Computed values

* Ir in Fm-3m, cleavage fracture on a (111) plane decorated with Pd_Ir substitutional defects, 3.91 Pd atoms/nm² (1 per 4 primitive surface cells), charge-neutral supercell, cleaved between atomic layers 2.22 Å apart: RPBE on rescaled r²SCAN geometries (remark: not checked against measurements) change in the rigid work of separation per Pd atom (from the pure crystal's) -0.46 eV, peak traction (in rigid separation, estimated at r2SCAN's peak opening) 34.1 GPa, relative change in the peak traction (from the pure crystal's, estimated at r2SCAN's peak opening) -8.6 %
* Cu in Fm-3m, cleavage fracture on a (100) plane decorated with Pd_Cu substitutional defects, 3.92 Pd atoms/nm² (1 per 4 primitive surface cells), charge-neutral supercell, cleaved between atomic layers 1.79 Å apart: r²SCAN+rVV10 on r²SCAN geometries (remark: not checked against measurements) change in the rigid work of separation per Pd atom (from the pure crystal's) -0.04 eV, peak traction (in rigid separation, estimated at r2SCAN's peak opening) 25.5 GPa, relative change in the peak traction (from the pure crystal's, estimated at r2SCAN's peak opening) 1.1 %